Computed values

With SevenNet-0 (machine-learned potential), we obtain for the (010) CdO$_{4}$Zn$_{3}$ surface (Cm) (5.0 Å film) a surface energy of 0.75 J/m². Calculations on the (11$\bar{2}$0) Al$_{2}$AsSb surface (R3m) (6.3 Å film) with PBEsol+D3(BJ) (remark: doubtful: it includes the strain energy of another functional's geometry) yield a surface energy of 0.93 J/m². Calculations on the (110) surface of LiIrGa2 (Fm-3m) (6.4 Å film) with PET-OMAD-S (machine-learned potential) yield a surface energy of 1.01 J/m². With DFT (PBEsol), we obtain for the (010) C$_{4}$HfNbTa$_{2}$ surface (C2/m) (6.3 Å film) a surface energy of 3.65 J/m². With DFT (PBE), we obtain for the (110) MgO$_{2}$Zn surface (P4/mmm) (8.6 Å film) a surface energy of 0.72 J/m². Calculations on the (010) surface of ZrTiSi2 (Pmn21) (20.1 Å film) with PBE+rVV10L (remark: doubtful: it includes the strain energy of another functional's geometry) yield a surface energy of 2.73 J/m². Calculations on the (001) surface of α-cristobalite-like CO2 (P41212) (4.2 Å film) with r2SCAN meta-GGA yield a surface energy of -0.62 J/m². Calculations on the (010) surface of SnSi3CGe3 (Cm) (7.7 Å film) with DFT (PBEsol) yield a surface energy of 1.15 J/m². With EAM (force field), we obtain for the (111) surface of Ag (Fm-3m) (7.0 Å film) a surface energy of 0.62 J/m². In experiments on Ag (Fm-3m), the mean surface energy is 1.14 J/m². With DFT-LDA, we obtain for the (110) surface of B2 RhAl (Pm-3m) (4.2 Å film) (remark: doubtful: it includes the strain energy of another functional's geometry) a surface energy of 2.50 J/m². With DFT (PBEsol), we obtain for the (100) CoP$_{2}$PtW$_{2}$ surface (Pmn2$_{1}$) (5.9 Å film) (remark: doubtful: it includes the strain energy of another functional's geometry) a surface energy of 2.12 J/m². Calculations on the (110) Co$_{2}$FeNi$_{3}$ surface (P4mm) (5.2 Å film) with DFT (PBEsol) yield a surface energy of 2.82 J/m². Calculations on the (101) surface of Na4SSe (P4/mmm) (7.7 Å film) with LAK (remark: doubtful: it includes the strain energy of another functional's geometry) yield a surface energy of 0.30 J/m². With PET-MAD-S 1.6 (machine-learned potential), we obtain for the (10-10) surface of Be2GaTi3 (P-3m1) (7.3 Å film) a surface energy of 2.16 J/m². With DFT (PBE), we obtain for the (100) TiW$_{2}$ surface (C2/m) (15.7 Å film) a surface energy of 2.92 J/m². Calculations on the (100) Bi$_{2}$O$_{2}$Se surface (I4/mmm) (3.9 Å film) with DFT (PBEsol) yield a surface energy of 0.43 J/m². With r²SCAN+D3(BJ), we obtain for the (110) rutile-type IrO$_{2}$ surface (12.6 Å film) a surface energy of 2.02 J/m². With PW91, we obtain for the (010) N$_{2}$ScY surface (C2/m) (8.3 Å film) (remark: doubtful: it includes the strain energy of another functional's geometry) a surface energy of 2.35 J/m². With DFT (PBEsol), we obtain for the (11$\bar{2}$0) AlGaN$_{2}$ surface (P3m1) (6.3 Å film) a surface energy of 2.11 J/m². Calculations on the (001) surface of Ti2MoSi6 (C222) (6.5 Å film) with DFT (PBE) yield a surface energy of 1.93 J/m². Calculations on the (110) surface of chalcopyrite CuGaSe2 (I-42d) (4.0 Å film) with DFT (PBE) (remark: doubtful: it includes the strain energy of another functional's geometry) yield a surface energy of 0.33 J/m². With DFT (PBE), we obtain for the (11-20) surface of InGa2AlSb4 (R3m) (4.4 Å film) (remark: doubtful: it includes the strain energy of another functional's geometry) a surface energy of 0.34 J/m². Calculations on the (0001) MoRu$_{3}$ surface (P6$_{3}$/mmc) (6.5 Å film) with DFT (PBEsol) yield a surface energy of 2.85 J/m². Calculations on the (001) Pd$_{2}$S$_{3}$Te surface (P2$_{1}$) (6.2 Å film) with DFT (PBE) (remark: doubtful: the cells may differ in a second way, such as a distortion that only some of them made, so their differences needn't come from the stated change) yield a surface energy of -0.06 J/m². Calculations on the (110) Ag$_{2}$Al$_{5}$Ni surface (Pmm2) (9.3 Å film) with EAM (force field) yield a surface energy of 1.01 J/m². Calculations on the (112̄0) ordered In₀.₅Ga₀.₂₅Al₀.₂₅N surface (P3m1, trigonal) (6.7 Å film) with PET-OMat-S (machine-learned potential) yield a surface energy of 1.27 J/m². Calculations on the (010) Al$_{4}$AsP$_{2}$Sb surface (Cm) (8.1 Å film) with PET-OMAD-S+D3(BJ) (machine-learned potential) yield a surface energy of 1.01 J/m². With SevenNet-l3i5 (machine-learned potential), we obtain for the (11$\bar{2}$0) N$_{2}$SiZn surface (R3m) (7.6 Å film) a surface energy of 1.09 J/m². Calculations on the (001) surface of SrPtIn2 (Cmcm) (8.0 Å film) with DFT (PBE) yield a surface energy of 0.81 J/m². With PBE+D3(BJ), we obtain for the (11$\bar{2}$0) Al$_{2}$As$_{5}$GaIn$_{2}$ surface (R3m) (8.3 Å film) (remark: doubtful: it includes the strain energy of another functional's geometry) a surface energy of 0.77 J/m². Calculations on the (110) surface of CoRuGeSi (P4mm) (6.6 Å film) with DFT (PBEsol) yield a surface energy of 1.44 J/m². With DFT (PBEsol), we obtain for the (11$\bar{2}$0) CoMn surface (P$\bar{6}$m2) (6.1 Å film) (remark: doubtful) a surface energy of 3.26 J/m².